r²SCAN gives CaLa₃S₄ [Cmmm, orthorhombic] an E_f of -2.41 eV/atom.